DFT results

When a (0 1 0)-oriented surface of ordered Mg0.5Cd0.5S0.25Te0.75 (Cm) (4.4 Å film) is calculated with TASK, the ionization potential (IP) is 6.14 eV.

When Si4C3Sn (R3m) is calculated with r2SCAN meta-GGA, the lattice parameter a is 3.360 Å and the c is 34.02 Å.

We ran vdW-DF3-opt1 on Cs2SnF6 (Fm-3m) and found that its B_0 is 19 GPa.

When a neutral Al_Zr center in Zr2FeAl3 (R-3m) (24-atom cell) is calculated with r2SCAN meta-GGA, the N(E) within ~0.4 eV of E_F is 0.607 states/eV per atom, the spin polarization near E_F is -1.57 %, the total spin magnetic moment of the cell is 8.539 μB and the maximum local spin moment is 2.586 μB.

When a (1 1 0)-oriented surface of CrAl (P4/nmm) (12.6 Å film) is calculated with HSEsol, the theoretical E_g is 0.00 eV.

We ran DFT (PBEsol) on Hf4TiC2N3 (Immm) (remark: without LO-TO splitting) and found that its highest Γ-point phonon frequency is 623 cm⁻¹.

We ran HSE12s on a Cd_Hg center in RhHg2 (P4/mmm) (1 in 16) and found that its N(E) within ~0.4 eV of E_F is 0.280 states/eV per atom.

Measurements on Ge2As2Te5 (P-3m1) find a = 4.084, c = 17.01 Å (trigonal). We ran r2SCAN+rVV10 on Ge2As2Te5 (P-3m1) and found that its lattice parameter a is 4.112 Å and its c is 16.86 Å.

We ran r2SCAN meta-GGA on a (0 0 1)-oriented surface of ordered PbSe0.8Te0.2 (I4/mmm) (15.4 Å film) and found that its surface formation energy is 0.23 J m⁻².

We ran vdW-DF2 on SrSnS2 (P21/m) and found that its electron effective mass m* is 0.32 m₀.

We ran DFT (PBEsol) on Zn2Ge2Sb3P (C2) and found that its transverse sound velocity v_t of the polycrystalline aggregate is 2.447 km/s and its Debye temperature from elastic constants is 274.5 K.

When Sr2IrGe (Amm2) is calculated with DFT (PBEsol), the lowest Γ-point phonon frequency excluding acoustic modes (imaginary reported as negative) is 60.61 cm⁻¹.

When a Ga_In center in AgZnInSe3 (Cm) (1 in 6) is calculated with r2SCAN meta-GGA, the lattice parameter a is 13.87 Å, the b is 4.132 Å, the c is 6.000 Å, the mean dopant-site bond length (CN = 4) is 2.440 Å and the relative change in volume per atom is -1.284 %.

When a (1 0 0)-oriented surface of Ca3N2 (C2/m) (12.1 Å film) is calculated with DFT (PBEsol), the EA is 2.07 eV.

We ran TASK on a neutral V_Nb center in FeNbF6 (Fm-3m) (32-atom cell) and found that its N(E) within ~0.4 eV of E_F is 0.289 states/eV per atom, its spin polarization near E_F is -100 %, its total spin magnetic moment of the cell is 17 μB and its maximum local spin moment is 4.204 μB.

When a neutral V_Au center in A15 Zr3Au (Pm-3n) (32-atom cell, Zr-rich) is calculated with r2SCAN meta-GGA, the ΔE_f is 2.91 eV.

We ran r2SCAN meta-GGA on a (0 1 0)-oriented surface of BaSI (C2/m) (9.5 Å film) and found that its surface formation energy is 0.29 J m⁻².

We ran rMS-RPBEl on Hf5Fe4Al (P4/mmm) and found that its N(E) within ~0.4 eV of E_F is 0.492 states/eV per atom, its spin polarization near E_F is 37.32 % and its maximum local spin moment is 0.936 μB.

We ran r2SCAN meta-GGA on a (1 0 0)-oriented surface of ordered In0.2Ga0.8As0.2Sb0.8 (Imm2) (6.5 Å film) and found that its theoretical E_g is 0.37 eV.

We ran EAM (force field) on the (11-20) surface of CoNiCu3 (R3m) (7.4 Å film) and found that its surface formation energy is 1.88 J m⁻².

When a (1 1 0)-oriented surface of VWCr2 (Fm-3m) (8.3 Å film) is calculated with r2SCAN+rVV10, the N(E) within ~0.2 eV of E_F is 0.830 states/eV per atom.

When a Rb_Cs center in CsLiCdTe2 (I-4m2) (1 in 9) is calculated with DFT-LDA, the theoretical maximum bandgap in the neighbourhood of the Fermi energy is 1.391 eV and the theoretical energy gap between occupied and unoccupied states is 1.391 eV.

When the (100) surface of BaPt2Al2 (P4/nmm) (8.9 Å film) is calculated with r2SCAN+SOC, the surface formation energy is 0.88 J m⁻².

We ran r2SCAN meta-GGA on CsAuTeSe2 (C2/c) and found that its electron effective mass m* is 0.40 m₀.

We ran DFT (PBEsol) on a neutral V_In center (14-fold site) in Mg2Pd4In3 (P-3m1) (36-atom cell) and found that its N(E) within ~0.4 eV of E_F is 0.365 states/eV per atom.

We ran PET-OMat-S (machine-learned potential) on a neutral Cu_i center in Cu4TlS3 (P4/mmm) (32-atom cell, from the pure elements) and found that its ΔE_f is 0.29 eV.

When 1T-NbSe2 (P-3m1) is calculated with DFT-LDA, the N(E) within ~0.4 eV of E_F is 0.525 states/eV per atom.

We ran HISS+SOC on a (1 1 0)-oriented surface of SbPS4 (C2221) (10.9 Å film) (remark: doubtful: the cells may differ in a second way, such as a distortion that only some of them made, so their differences needn't come from the stated change) and found that its theoretical E_g is 3.26 eV.

When Hg5SeTe4 (I-4) is calculated with PET-OMAD-S (machine-learned potential), the volume is 33.4 Å^3/atom.

We ran DFT-LDA on ScSe5 (Cmcm) and found that its N(E) within ~0.4 eV of E_F is 0.408 states/eV per atom.

When a (1 1 0)-oriented surface of Ag2PdSnF8 (P-1) (7.5 Å film) is calculated with DFT (PBEsol), the theoretical E_g^dir is 0.987 eV.

We ran DFT (PBEsol) on a Hf_Ti center in TiNb5 (C2/m) (1 in 4) and found that its N(E) within ~0.4 eV of E_F is 1.427 states/eV per atom.